DFT results

CsTl3I4 [Cmmm] by Pollmann-Büttner model on r²SCAN+rVV10, with the ions' screening => direct excitonic binding energy corrected for screening by lattice polarization 0.0708 eV, direct-exciton radius r_exc including lattice polarization 12.3 angstrom
rock-salt SrO [Fm-3m, no. 225] by Pollmann-Büttner model on r²SCAN+rVV10, with the ions' screening => direct excitonic binding energy corrected for screening by lattice polarization 0.1435 eV, direct-exciton radius r_exc including lattice polarization 5.2 angstrom
Ba2CdSe3 [Pnma] by Pollmann-Büttner model on r²SCAN+rVV10, with the ions' screening => direct excitonic binding energy corrected for screening by lattice polarization 0.0335 eV, direct-exciton radius r_exc including lattice polarization 18.5 angstrom
Ta2BaS4 [Pmm2, no. 25] by Pollmann-Büttner model on r²SCAN+rVV10, with the ions' screening => direct excitonic binding energy corrected for screening by lattice polarization 0.0228 eV, direct-exciton radius r_exc including lattice polarization 22.1 angstrom
PbRbIBr2 [P4/mbm, no. 127] by Pollmann-Büttner model on r²SCAN+rVV10, with the ions' screening => direct excitonic binding energy corrected for screening by lattice polarization 0.0321 eV, direct-exciton radius r_exc including lattice polarization 18.6 angstrom